At the rev-vdW-DF2 level, AlH(CH3) adsorbed on Al-terminated θ-CuAl2(001) precovered with 3.8 (Cp) per nm² (1.83 nm² cell) (remark: the surface itself rearranges; an adsorbed state may be short-lived; the search may have missed a lower arrangement of the layer) shows a closest Al(ads)–Cu(surf) contact of 2.76 Å, a minimum Al(ads)-Al(surf) bond distance of 2.83 Å, a closest H(ads)–Al(surf) contact of 1.70 Å, an intramolecular Al–C bond length of the adsorbed species of 2.00 Å, an intramolecular C–H bond length of the adsorbed species of 1.10 Å and an intramolecular Al–H bond length of the adsorbed species of 1.79 Å.